First-principles data

With r2SCAN, we obtain for Ga7NP6 [I-4m2] a harmonic average of the effective mass of holes over crystal directions of 0.241 mₑ. With r2SCAN, we obtain for Na2BeSiSe4 [I-4] a harmonic average of the effective mass of holes over crystal directions of 0.551 mₑ and a maximum zone-centre vibrational frequency of the computational cell of 485.6 cm-1. Calculations on PbGeSnSSe2 [Amm2] with mBJ (remark: doubtful: the gap is so narrow that the bands may be inverted) yield a harmonic average of the effective mass of holes over crystal directions of 0.136 mₑ. Calculations on ScSbSe3 [P21/m] with LDA (remark: doubtful: it relaxed to a cell whose proportions differ from the given one's by over 8%) yield a harmonic average of the effective mass of holes over crystal directions of 0.430 mₑ. With mBEEF, we obtain for BiAuO4 [I-4] (remark: doubtful) a harmonic average of the effective mass of holes over crystal directions of 1.994 mₑ. With r2SCAN, we obtain for AuSrBaP [F-43m] a harmonic average of the effective mass of holes over crystal directions of 0.261 mₑ, an isotropic shear modulus μ (Hill approximation) of 24.03 GPa, a VRH-averaged elastic modulus E of 61.17 GPa, an elastic tensor component C11 of 96.53 GPa and an elastic tensor component C12 of 19.01 GPa. Calculations on Y2S2Se [Immm] with r2SCAN yield a harmonic average of the effective mass of holes over crystal directions of 0.705 mₑ. With LDA, we obtain for Au2CdF8 [C2/m] (remark: doubtful) a harmonic average of the effective mass of holes over crystal directions of 2.772 mₑ. Calculations on ordered CaAl0.5In1.5O4 [Pm] with r2SCAN+D4 yield a harmonic average of the effective mass of holes over crystal directions of 2.190 mₑ. With r2SCAN, we obtain for Au2BaSiTe4 [I222] a harmonic average of the effective mass of holes over crystal directions of 0.434 mₑ. Calculations on NaAsTe2 [R3m] with TPSS yield a harmonic average of the effective mass of holes over crystal directions of 0.584 mₑ. With r2SCAN+D3(BJ), we obtain for La3HF2Cl6 [Cm] (remark: doubtful) a harmonic average of the effective mass of holes over crystal directions of 4.298 mₑ.